Computed values

compound, space group, case, expt., functional, remark, result
trigonal La₃S₆Y, P3m1, -, -, DFT-PBEsol, -, bulk modulus B0 64 GPa
rhombohedral C₃Ta₂WZr, R3m, keeping the Ta₂NbWC₃ lattice, -, DFT-PBEsol, -, electron-phonon resistivity at 300 K 58 uOhm cm
monoclinic Cu₂LiPtTi₈, C2/m, -, -, DFT-HSE06, -, volume 16 Å3/atom
monoclinic BrCl₃KNa₂Tl, Pm, +1.5% isotropic strain within the (001) plane, -, SevenNet-0 (machine-learned potential), without LO-TO splitting, highest Γ-point phonon frequency 150 cm^-1
B2 AlPd, Pm3̄m, +1.2% isotropic strain within the (001) plane, "unstrained AlPd (cubic, Pm-3m): density 7.812 g/cm³ (phase stable above 1128 K, X-ray)", DFT-r2SCAN, "doubtful: the k-mesh, or the interpolation on it, may be too coarse", mass per unit volume 7.759 g/cm3; mean nearest-neighbour distance 2.647 angstrom; minimum first-shell coordination distance d_min of Pd 2.647 angstrom; first-shell Pd bond distance (max.) 2.647 angstrom; out-of-plane strain ε⊥ for the (001) orientation -1.901 %
trigonal C₆Si₅Sn, P3m1, -, -, RS-DDH, -, calculated band gap 1.6 eV
tetragonal Co₂P₂TiV, P4̄m2, -, -, PET-OMat-S (machine-learned potential), -, softest optical mode frequency at q = 0 (negative if unstable) 193.7 cm^-1
tetragonal AgCaSi₃, I4mm, -, -, DFT-r2SCAN, -, density of states within about 0.2 eV of the Fermi energy 0.204 states/eV per atom; orientationally averaged unscreened plasma frequency 5.682 eV; in-plane Drude plasma frequency 6.732 eV; c-axis Drude plasma frequency 2.492 eV; orientation-averaged ρλ product 17.25 10⁻¹⁶ Ω m²; ρ0λ within the basal plane 12.72 10⁻¹⁶ Ω m²